Crystal & Symmetry & Method & Remark & Result \\
\hline
Mg$_2$BeCd$_3$Se$_6$ & P3m1 & PBEsol & - & compression modulus 53 GPa \\
AuCuF6 & R-3 & SevenNet-l3i5 (machine-learned potential) & without LO-TO splitting & highest optical phonon frequency at Γ 453 cm⁻¹ \\